Calculated properties

1. clean Si(001)-(2×1) with one subsurface C atom just below the reaction site, reaction BH3(g) → BH2* + H* (dissociative adsorption) at the two atoms of one dimer (bare Si and bare Si), 2.36 nm² slab cell: rev-vdW-DF2//r2SCAN+rVV10 (remark: r2SCAN+rVV10 missed its lab check on barriers) activation energy from the adsorbed state 0.19 eV, transition-state energy relative to the separated reactants -1.98 eV, activation energy of the reverse reaction 0.10 eV
2. perovskite CaTiO3 with 1 Ca substituting for Ti and 1 O vacancy per 8 formula units, zero-stress geometry in P1, lowest-energy atomic arrangement found, axes chosen so that a_pc ≤ b_pc ≤ c_pc: LDA (remark: not checked against measurements; the cell is polar, so this may be a frozen ferroelectric's response; includes local shifts around the defects) point-charge polarization with formal ionic charges 13.9 μC/cm2